DFT results

Within r²SCAN+rVV10, the (102) surface of Zn2SiTe4 (I-4) is found to have a specific surface energy of 0.55 J m⁻².
Experimentally, Sn (I41/amd) has a mean surface energy of 0.673 J/m² (at melting point, in vacuum, zero creep). Within r2SCAN meta-GGA, the (101) surface of bct tin (I4/mmm) is found to have a specific surface energy of 0.33 J m⁻².
Within r2SCAN meta-GGA, the (110) surface of Au2SiO3 (Cmcm) is found to have a specific surface energy of 0.51 J m⁻².
Within r2SCAN meta-GGA, the (20-1) surface of Bi2(SO4)3 (C2/c) is found to have a specific surface energy of 0.27 J m⁻².
Within r2SCAN meta-GGA, the (20-23) surface of MgSc2O (P63/mmc) is found to have a specific surface energy of 1.20 J m⁻².
The (111) surface of SnPdSe2 (Pmn21) was studied in r²SCAN+rVV10, where its specific surface energy equals 0.59 J m⁻².
Within r2SCAN meta-GGA, the (11-21) surface of Cd2Ag3Ba (P6/mmm) is found to have a specific surface energy of 0.66 J m⁻².
Within r2SCAN meta-GGA, the (10-17) surface of GaScO3 (R-3) is found to have a specific surface energy of 1.32 J m⁻².